r²SCAN+rVV10 gives the (010) Cs2SnWN4 surface (Imm2, no. 44) a surface energy of 0.25 J/m².